compound & space group & theory & average volume per atom [Å3/atom] \\
\hline
BaSb & #189 & PET-OMat-S (machine-learned potential) & 44.5 \\
NbTa$_{2}$Mo$_{6}$ & #162 & MS1 & 16.2 \\
VPd$_{2}$Zn & #69 & DFT-PBEsol & 13.9 \\
RuPt & #129 & HSE12 & 14.1 \\